CuHgZn14 (P-6m2)
functional: r²SCAN+rVV10
volume: 14.2 Å³ per atom

Mg7Be7Al3Si16P31 (P1)
functional: LAK
volume: 19.2 Å³ per atom

YbHf2N2 (R-3m)
functional: DFT (r2SCAN)
volume: 15.0 Å³ per atom

Hf4B2AsTe (Pmma)
functional: DFT (r2SCAN)
volume: 17.8 Å³ per atom

K2CuAs (Cmcm)
functional: r²SCAN+rVV10
volume: 27.0 Å³ per atom

Sc4Hf3O12 (P1)
functional: DFT (r2SCAN)
volume: 11.5 Å³ per atom

Rb2(NO2)Br (Amm2)
functional: HSE06+D3
volume: 23.0 Å³ per atom

ZnGa2GeN4 (P-42m)
functional: DFT (r2SCAN)
volume: 11.3 Å³ per atom

BiSnSe3 (P2_1/m)
functional: r²SCAN+rVV10
volume: 27.7 Å³ per atom

TmRu2Si2 (I4/mmm)
functional: DFT (r2SCAN)
volume: 16.2 Å³ per atom

CaMg9Si10As20 (C2)
functional: DFT (r2SCAN)
volume: 23.7 Å³ per atom

cubic antiperovskite Ni3CuN, nonmagnetic calculation
functional: DFT (r2SCAN)
volume: 10.1 Å³ per atom